DFT results

Formula  Symmetry  System  Functional  Remark  Result
C16Ge2K6N18Pt3  P1  closely spaced dopants  r2SCAN  -  pair binding energy (negative = bound) 0.020 eV
stannite Cu2HgGeS4  I-42m  Co substituting for Ge, 1 in 5  r²SCAN+rVV10  -  total magnetic moment per cell 1 μ_B; maximum site-projected spin moment 1.946 μ_B
CrRu3  P-6m2  (11-20) slab, 8.0 Å thick  r2SCAN  -  mean nearest-neighbour distance 2.460 Å; film thickness t from the outermost nuclear positions 6.572 Å; minimum nearest-neighbour distance 2.321 Å
Hf2Se4TaTe2  P3m1  neutral tantalum monovacancy (V_Ta), 36-atom host supercell, chemical potentials taken from the elemental phases  PET-OMAD-S (machine-learned potential)  doubtful: it includes the strain energy of another functional's geometry  defect formation enthalpy ΔH_f 2.11 eV
ζ-diniobium pentoxide  -  substitutional lithium impurity at the niobium site (Li_Nb), 1 of 8 replaced  r²SCAN+D3(BJ)-ATM  -  total magnetic moment per cell 4 μ_B; maximum site-projected spin moment 1.380 μ_B
Sr2IrBiO6  P-1  -  LDA  not the ground state  magnetic moment 0.08 μ_B/atom
Nb6RhAu  Pm-3  Zr substituting for Nb, 1 in 24  HSE06  -  ΔE_sub -0.22 eV
MoNi5Pt6  Immm  (001) slab, 5.7 Å thick  PBEsol  -  γ_surf 2.39 J m⁻²
Ge2KRb3Zn2  Pm  substitutional strontium impurity at the rubidium site (Sr_Rb) (site 3 of 3), 1 of 12 replaced  PBEsol  doubtful  total magnetic moment per cell 0.262 μ_B; maximum site-projected spin moment 0.015 μ_B
Au2BiIn2Sn  R3m  neutral indium-on-gold antisite (In_Au) (next to 1 Bi, 6 In and 1 Sn), 24 atoms/cell  TASK  -  electronic DOS in a window of about ±0.4 eV centered on the Fermi energy 0.368 states/eV per atom
CeAl2Ge2  P-3m1  -  PBEsol  -  length of lattice vector a 4.240 Å; c-axis length 6.777 Å
CoFeSn4  I422  -  r2SCAN  -  electronic DOS in a window of about ±0.4 eV centered on the Fermi energy 0.518 states/eV per atom; spin polarization P close to the Fermi level -23.89 %; maximum site-projected spin moment 2.484 μ_B
ordered AlP0.5Sb0.5  R3m  neutral aluminum-on-antimony antisite (Al_Sb) (site 1 of 2), 72 atoms/cell  LDA  -  theoretical ε(lowest unoccupied) − ε(highest occupied) 0.000 eV
Ir2ZnGa  P4/mmm  neutral Ir-on-Zn antisite, 32-atom cell  r2SCAN  -  mean outward displacement of first-shell atoms from the defect site 0.003 Å; largest displacement of a host atom 0.019 Å
AlCa2Ni3Si4  P-4m2  substitutional mercury impurity at the aluminum site (Hg_Al), 1 of 4 replaced  PBEsol  -  ΔE_sub 0.98 eV
A15 Nb3Si  Pm-3n  -  HSE12s  -  electronic DOS in a window of about ±0.4 eV centered on the Fermi energy 0.909 states/eV per atom
Fe3Pt4Ni2  C2/m  -  r2SCAN  -  formation energy per atom -0.27 eV atom⁻¹
Au3Mg2Y3Zn  Amm2  (010) slab, 6.5 Å thick  r2SCAN  -  γ_surf 1.33 J m⁻²
GeSi2  P2_1/m  (010) slab, H-terminated 7.8 Å slab  r2SCAN  -  surface formation energy with respect to the bulk and H2 molecules 0.195 J m⁻²
Mg2N2Zn  C2/m  -  HSE06  -  theoretical direct gap E_g,dir 1.724 eV
Au9LaZn3  P-1  neutral interstitial gold (Au_i), 26 atoms/cell  HSE06  -  electronic DOS in a window of about ±0.4 eV centered on the Fermi energy 0.282 states/eV per atom
Mo8Ti  C2/m  (010) slab, 4.4 Å thick  EAM (force field)  -  γ_surf 2.06 J m⁻²
InGaS2  P21/m  (010) surface, 11.0 Å film  HSE06  -  valence band maximum below the vacuum level 5.16 eV
Al4Cr2Zr  I4/mmm  (101) slab, 3.9 Å thick  PBEsol  -  theoretical VBM–CBM gap 0.00 eV
Ni2PdTi3  P4/mmm  (101) slab, 10.8 Å thick  rMS-RPBEl  -  work function Φ 4.03 eV
BaO9Si4  P-6c2  substitutional lithium impurity at the silicon site (Li_Si) (6-fold site), 1 of 8 replaced  r2SCAN  -  ΔE_sub 10.61 eV
IrO4Ti  -  (110) surface slab, ~9 Å thick ({100} of the parent tetragonal lattice)  HSE06  doubtful  theoretical VBM–CBM gap 0.37 eV
GeK2MgSe4  -  (100) surface slab, ~12 Å thick, indexed on the ordered crystal's axes  HSE06  -  theoretical direct gap E_g,dir 3.109 eV
AlHf3N  Cmcm  substitutional ruthenium impurity at the hafnium site (Ru_Hf) (15-fold site), 1 of 18 replaced  PBEsol  -  electronic DOS in a window of about ±0.4 eV centered on the Fermi energy 0.505 states/eV per atom
AgAuCaIn  F-43m  (110) slab, 7.3 Å thick  HSE06  doubtful: it includes the strain energy of another functional's geometry  γ_surf 0.64 J m⁻²
As3Ga4In4Sb5  P1  substitutional selenium impurity at the arsenic site (Se_As) (site 2 of 2), 1 of 6 replaced  r2SCAN  doubtful  ΔE_sub -0.14 eV
LiPdScSn  F-43m  (110) slab, 11.4 Å thick  LDA  doubtful: it includes the strain energy of another functional's geometry  γ_surf 1.52 J m⁻²